Computed values

ordered PbZr0.5Ti0.5O3 in R3m, S_O center, occupying the 9b position, with site-to-neighbor distances to 1 Ti and 1 Zr averaging 2.05 Å; hybrid DFT (HSE06) (remark: an unsure finite-size correction; the host's gap is unsure); charge-state transition level (+6/0) referenced to the VBM: 1.27 eV; charge-state transition level (+6/0) under the CBM: 2.66 eV
3R-MoS2 in R3m, Fe_Mo center; hybrid DFT (HSE06) (remark: less sure for a partly filled d or f shell; this method missed its lab check); charge-state transition level (0/-1) referenced to the VBM: 0.43 eV; charge-state transition level (0/-1) under the CBM: 0.91 eV
4H-SiC, V_C-V_Si complex, Si on h and C on k, m = 2 μB at charge 0, m = 1 μB at charge -1, q = -1 in a metastable configuration; DD-r2SCAN (remark: the spin is unsure); charge-state transition level (0/-1) referenced to the VBM: 2.16 eV; charge-state transition level (0/-1) under the CBM: 1.34 eV
ferroelectric orthorhombic HfO2, Ir_Hf center; r2SCAN with HSE06 band edges (remark: spin-orbit coupling matters here, and is left out; less sure for a partly filled d or f shell; the host's gap may be too narrow); charge-state transition level (-1/-3) referenced to the VBM: 4.02 eV; charge-state transition level (-1/-3) under the CBM: 2.07 eV
ZrO2 in Pca21, Ba on Zr's site; r2SCAN with HSE06 band edges + a polaron self-interaction correction (remark: the host's gap may be too narrow; the carriers probably lie mostly on the host's atoms); charge-state transition level (-1/-2) referenced to the VBM: 1.49 eV; charge-state transition level (-1/-2) under the CBM: 4.01 eV
ordered Ga0.125Al0.875N in Cm, Ni_Ga center, chemically ordered alloy; DD-RSH-CAM (remark: less sure for a partly filled d or f shell; this method missed its lab check); charge-state transition level (+1/0) referenced to the VBM: 0.39 eV; charge-state transition level (+1/0) under the CBM: 5.60 eV; charge-state transition level (0/-1) referenced to the VBM: 2.30 eV; charge-state transition level (0/-1) under the CBM: 3.69 eV
Si2ON2 in Cmc2_1, Ti_i center; DD-RSH-CAM (remark: a lower state may be missing; less sure for a partly filled d or f shell; the carriers may be the host's own; a charge may not be stable; the host's gap may be too wide; the guest may have taken a host atom's site; this method missed its lab check); charge-state transition level (-2/-3) referenced to the VBM: 7.07 eV; charge-state transition level (-2/-3) under the CBM: 1.03 eV
beta-Si3N4, C_N center, substitutional on Wyckoff letter c (multiplicity 2), silicon coordination number 3, mean neighbour distance 1.73 Å; G0W0@r2SCAN + r2SCAN relaxation energies (remark: the host's gap may be too narrow; not converged with the cell's size; not checked against measurements); charge-state transition level (+1/0) referenced to the VBM: 1.41 eV; charge-state transition level (0/-1) referenced to the VBM: 2.85 eV